Calculated properties

Calculations on Al(CH3CH(CH2)CH3) adsorbed on Al-terminated Al3Ti(110) with rev-vdW-DF2 yield a nearest-neighbour Al_ads–Ti_surf distance of 2.57 angstrom, a shortest bond from adsorbate Al to surface Al of 2.90 angstrom, an Al–C bond length in the adsorbate of 1.99 angstrom and a longest intra-adsorbate C-C bond length of 1.54 angstrom.
With rev-vdW-DF2, we obtain for Al(CH3CH(CH3)O)Cl2* on Al-terminated γ-TiAl(110) a nearest-neighbour Al_ads–Ti_surf distance of 2.76 angstrom, a shortest bond from adsorbate Al to surface Al of 2.79 angstrom, a nearest-neighbour O_ads–Al_surf distance of 1.88 angstrom, a nearest-neighbour Cl_ads–Al_surf distance of 2.40 angstrom, an internal C-C bond length of the adsorbate of 1.52 angstrom and an Al–O bond length in the adsorbate of 1.85 angstrom.